Computed values

[HSE06] hexagonal BN, B-on-N antisite complexed with Be substituting for B, at the measured lattice, charge 0, spin 1/2, about Cs symmetry, nucleus: N with 3 B at 1.49 Å and 1 Be at 1.92 Å, 3.6 Å from the atom with the most spin: isotropic ¹⁴N hyperfine coupling a = 2.36 MHz, axial ¹⁴N hyperfine coupling b (A∥ = a + 2b) = 0.55 MHz, quadrupole coupling eQVzz/h of ¹⁴N = 0.12 MHz, field-gradient asymmetry η = 0.38, net spin on the atom (in its Voronoi cell) = 0.008 electrons, net s spin on the atom (in its PAW sphere) = 0.001 electrons
[r2SCAN on HSE06 geometries] wurtzite AlN (P63mc), Ca on Al's site next to Zn on Al's site, charge -1, spin 1/2, about Cs symmetry, nucleus: N with 2 Al at 1.85 to 1.86 Å, 1 Zn at 2.03 Å and 1 Ca at 2.19 Å, with the most spin (remark: in a test radical the isotropic part was over 25% off the all-electron value): isotropic ¹⁴N hyperfine coupling a = 42.7 MHz, axial ¹⁴N hyperfine coupling b (A∥ = a + 2b) = 32.8 MHz
[DD-PBE0 on HSE06 geometries] beta-Si3N4 (No. 176), Re substituting for Si, charge 0, spin 1/2, about Cs symmetry, nucleus: N with 2 Si at 1.70 to 1.72 Å and 1 Re at 1.89 Å, 1.89 Å from the atom with the most spin: isotropic ¹⁴N hyperfine coupling a = -2.45 MHz, axial ¹⁴N hyperfine coupling b (A∥ = a + 2b) = 0.30 MHz, quadrupole coupling eQVzz/h of ¹⁴N = 0.77 MHz, net spin on the atom (in its Voronoi cell) = 0.001 electrons
[PBEsol on HSE06 geometries] GaN, Mn substituting for Ga complexed with P substituting for N, charge 0, spin 2, about C3v symmetry, nucleus: N with 3 Ga at 1.92 to 1.94 Å and 1 Mn at 1.99 Å, 1.99 Å from the atom with the most spin, mean of 3 alike: isotropic ¹⁴N hyperfine coupling a = 0.69 MHz, axial ¹⁴N hyperfine coupling b (A∥ = a + 2b) = -0.30 MHz, quadrupole coupling eQVzz/h of ¹⁴N = -1.05 MHz, net spin on the atom (in its Voronoi cell) = 0.089 electrons